Calculated properties

Compound & Symmetry & Case & Theory & Remark & Result \\
\hline
cubic scandium trialuminide & Pm$\bar{3}$m & randomly placed Mg atoms on Al sites, 2.9 defects per 100 lattice sites, i.e. 4% of the Al sublattice, static lattice, directionally averaged & LDA + Kubo-Greenwood on PBEsol geometries & the extrapolation to zero broadening is over 20% unsure & residual resistivity 4.0 μΩ cm; residual resistivity per defect concentration 1.4 μΩ cm per % of sites \\
indium zinc oxide (amorphous, 2 In per 1 Zn) & - & O atom (bonded to 2 In and 2 Zn; 2.84 Å from the defect) at an O vacancy (charge +2; the missing O was bonded to 4 In and 1 Zn; nearest metals In at 2.3 Å, In at 2.3 Å, Zn at 2.4 Å, In at 2.4 Å and In at 2.5 Å) & HSE06 on r2SCAN geometries & such values missed their lab check; a learned potential made the glass & quadrupole coupling C_Q of ¹⁷O 2.01 MHz \\
Si-O scission by HF$_{2}$⁻(aq) in Si(OH)$_{3}$-OGa(OH)$_{2}$(H$_{2}$O) (Ga silicate cluster) & - & explicit solvation by 3 further H2O, 1 mol dm⁻³ etchant, by an associative mechanism & r2SCAN-D4/SMD//B3LYP-D4 & this method missed its lab check; the change with temperature is unreliable; the metal has fewer neighbors than in many solids, so may react far more easily than its film; the metal may hold too few waters; forms with a further bridge, which can be much lower, were left out & log10 of the Eyring rate per bond in s⁻¹ (80 °C, 1 mol/L of etchant) 6.0 \\
chlorinated α-Al$_{2}$O$_{3}$(0001) with 5.1 terminal Cl and 5.1 bridging OH per nm² & - & reaction O-H* + SiCl4 → O-SiCl3* + HCl (first ligand exchange), A$_{cell}$ = 1.37 nm² & HSE06-D3(BJ)//r2SCAN+rVV10 & r2SCAN+rVV10 missed its lab check on barriers & activation barrier (from the adsorbed state) 3.02 eV; transition-state energy (relative to the separated reactants) 2.68 eV; reverse barrier (from the adsorbed products) 1.13 eV; overall barrier (largest rise from any state to a later one, desorption included) 3.02 eV \\
OH-functionalized Si(111) surface with one group bonded to each top-layer Si & - & band of the bend of OH bonded to Si (4 modes per cell) at the reacting site after the step O-H* + SiMe3(NMe2) → O-SiMe3* + HNMe2, 1.2 nm² per periodic cell & r2SCAN+rVV10 & not checked against measurements; an idealized termination; the product may have lower forms & infrared intensity (per cell, field normal to the surface) 90 km/mol \\
indium gallium oxide (amorphous, 1 In per 5 Ga) & - & O atom (bonded to 2 In and 1 Ga; 2.58 Å from the defect) at an O vacancy (charge 0; the missing O was bonded to 3 Ga; nearest metals Ga at 1.5 Å, Ga at 1.8 Å, Ga at 2.4 Å, Ga at 2.9 Å and In at 3.6 Å) & r²SCAN & not checked against measurements; a learned potential made the glass; with the core hole its sign may differ & initial-state O 1s binding-energy shift (relative to its element's mean in the defect-free film) -0.13 eV; initial-state O 1s binding-energy shift (relative to the same atom without the defect) 0.40 eV \\
gaseous WCl5(NH2) & - & name: amidopentachlorotungsten & binary-encounter-Bethe (BEB) theory on G0W0 levels//ωB97X-D3(BJ) & not checked against measurements & total electron-impact ionization cross section at 12 eV 0.603 Å²; total electron-impact ionization cross section at 15 eV 3.87 Å²; total electron-impact ionization cross section at 20 eV 10.1 Å²; total electron-impact ionization cross section at 30 eV 18.1 Å²; total electron-impact ionization cross section at 50 eV 24.2 Å²; total electron-impact ionization cross section at 70 eV 25.1 Å² \\
non-crystalline In–Ga–Zn oxide with [In]:[Ga]:[Zn] = 1:4:1 & - & O atom (neighbours Ga at 1.84 Å (which has 4 O), Ga at 1.95 Å (5 O), Ga at 2.06 Å (5 O); 3.13 Å from the defect) at an O vacancy (charge 0; the missing O was bonded to 1 In, 1 Ga and 1 Zn; nearest metals Ga at 1.5 Å, In at 1.6 Å, Zn at 2.2 Å, Ga at 3.3 Å and Ga at 3.6 Å), smeared by 1 eV, energy axis anchored to the peak position measured for ZnO & r2SCAN with a full core hole & not checked against measurements; a learned potential made the glass & peak cross-section of the O K-edge absorption (1st of 4 peaks) 1.49 Mb; peak cross-section of the O K-edge absorption (2nd of 4 peaks) 0.64 Mb; peak cross-section of the O K-edge absorption (3rd of 4 peaks) 0.69 Mb; peak cross-section of the O K-edge absorption (4th of 4 peaks) 0.46 Mb \\
the Σ27 (552)[1-10] symmetric tilt grain boundary in fcc Ir & - & - & r²SCAN & not checked against measurements & work of separation to the crystal's plain, relaxed faces 4.35 J/m²; work of cleaving the perfect crystal on the boundary's planes 5.84 J/m² \\
gallium zinc oxide (amorphous, 1 Ga per 5 Zn) & - & O atom (bonded to 1 Ga and 3 Zn; 3.11 Å from the defect) at an O vacancy holding one H (charge +1; as H on metal; the missing O was bonded to 1 Ga and 3 Zn; nearest metals Zn at 1.7 Å, Zn at 2.1 Å, Zn at 2.2 Å, Ga at 3.0 Å and Zn at 3.4 Å) & r²SCAN & not checked against measurements; a learned potential made the glass; without the cell's charged background, about 0.2 eV higher per unit of positive charge; with the core hole its sign may differ & initial-state O 1s binding-energy shift (relative to its element's mean in the defect-free film) 0.39 eV; initial-state O 1s binding-energy shift (relative to the same atom without the defect) -0.25 eV \\
zb-Al$_{0.67}$Sc$_{0.33}$N:Zn,Si with Zn on 8.33% and Si on 8.33% of cation sites & - & fully relaxed, single Al$_{24}$Sc$_{16}$Si$_{4}$Zn$_{4}$N$_{48}$ SQS & r2SCAN+rVV10 & not checked against measurements & lattice constant a 4.528 Å \\
SnS-type monolayer Si$_{2}$STe with Si and S in the upper half and Si and Te in the lower half & - & single-domain polarization reversal in a frozen cell, reaction coordinate s = path length in all-atom coordinates & r2SCAN+rVV10 & not checked against measurements & polar displacement of the metals along the armchair axis at s = 5.2 Å -0.63 Å \\
amorphous Si$_{3}$N$_{4}$ with NH$_{2}$ and NH surface densities of 4.3 and 4.3 nm⁻² & - & etch step (*N)SiF3 + HF(g) → *NH + SiF4(g) (HF breaking the last Si-N back bond, with a neighbouring group of the surface as the proton's relay; once the site has reacted with 2 HF), scission of the 1.68 Å bond at the Si with starting bonds Si-F 1.57, 1.58, 1.59 Å and Si-N 1.68 Å, in-plane cell area 1.16 nm² & rev-vdW-DF2//r2SCAN+rVV10 & not checked against measurements; its edge-sharing tetrahedra may be unusually reactive; one patch of a glass that a learned potential made; one site of one small amorphous model; the reference surface relaxed to a lower form; the surface is metastable, as it has a lower form & reaction energy (from the separated reactants to the separated products) -0.73 eV; reaction energy (from the separated reactants to the adsorbed products, before desorption) -1.05 eV; desorption energy of the gaseous product 0.31 eV \\
amorphous Si$_{40}$O$_{40}$N$_{18}$C$_{10}$H$_{14}$ cell representing SiOCN with 11 at.% H & - & reaction Si-C + HBr → Si-Br + H-C of one molecule with one Si-C bond, average of 3 typical bonds & r2SCAN+rVV10 & this method missed its lab check on reaction energies; the glass is a bond-switching model; many such bonds gave no path & reaction energy (from the free gas and the empty glass, negative if favourable) 0.53 eV \\
gallium zinc oxide (amorphous, 5 Ga per 1 Zn) & - & O atom (bonded to 2 Ga; 3.20 Å from the defect) at an O vacancy with one H 2.9 Å away (charge -1; as H on metal; the missing O was bonded to 3 Ga; the metals nearest to the vacant site are Ga at 1.5 Å, Ga at 1.6 Å, Ga at 2.1 Å, Ga at 3.1 Å and Ga at 3.5 Å) & LAK on r2SCAN geometries & such values missed their lab check; a learned potential made the glass; metals trap two of the electrons & quadrupole coupling C_Q of ¹⁷O 4.81 MHz \\
hexagonal ruthenium & P6$_{3}$/mmc & cleavage through a sheet of Ni on Ru sites in the (0001) plane, Γ_Ni = 3.95 nm⁻² (1 per 4 primitive 2D cells), cell charge q = 0, cleaved between atomic planes spaced by 2.13 Å & RPBE on rescaled r2SCAN geometries & the same calculation in r2SCAN missed its lab check & change in the relaxed work of separation per Ni atom (its segregation energy from the crystal to the new surface, negative if it embrittles) -0.54 eV; relative change in the relaxed work of separation (from the pure crystal's) -6.9 % \\